* TiTa2SiC4 (space group P3m1): HSE06 electronic DOS in a window of about ±0.4 eV centered on the Fermi energy 0.306 states/eV per atom
* PtSnSe4 (space group C2/m): optB88-vdW volume 25 Å³ per atom
* Al4CN2O (space group I-42m): r2SCAN lattice constant a 4.391 angstrom, cell length c 8.960 angstrom
* La6SbBi2As3 (space group C2): r2SCAN (remark: doubtful: it includes the strain energy of another functional's geometry) ΔE_f -1.6 eV per atom
* Be3CdTe4 (space group I-42m): vdW-DF2 calculated bandgap energy 2.0 eV
* Ga2Au4Ag4Sb (space group C2/m): r2SCAN volume 18 Å³ per atom
* Ni2Se3 (space group R-3c), (0001) face, 7.8-Å-thick slab: PBEsol WF 5.1 eV
* HfO2 (hafnia) (space group Pmn21), (100) face, 3.4-Å-thick slab: HSE12s E_vac − E_VBM 8.5 eV